First-principles data

crystal, symmetry, theory, result
inverse perovskite BaLiH3, -, r2SCAN, electron Fröhlich coupling constant 1.07; polaron binding energy for electrons 127 meV; effective mass of the electron polaron 0.52 mₑ; dimensionless Fröhlich hole–phonon coupling constant 1.07; polaronic binding energy of a hole 127 meV; hole polaron effective mass 0.51 mₑ
Li8N2Se, I41md, r2SCAN, electron Fröhlich coupling constant 1.61; polaron binding energy for electrons 74 meV; effective mass of the electron polaron 0.48 mₑ; average energy of the polar longitudinal-optic modes 45 meV
W2Li2O7, #2, r2SCAN, electron Fröhlich coupling constant 5.87; dimensionless Fröhlich hole–phonon coupling constant 7.19; average energy of the polar longitudinal-optic modes 74 meV
YWN3, Cmcm, r2SCAN, electron Fröhlich coupling constant 1.17; polaron binding energy for electrons 83 meV; effective mass of the electron polaron 1.0 mₑ; dimensionless Fröhlich hole–phonon coupling constant 1.39; polaronic binding energy of a hole 100 meV; hole polaron effective mass 1.6 mₑ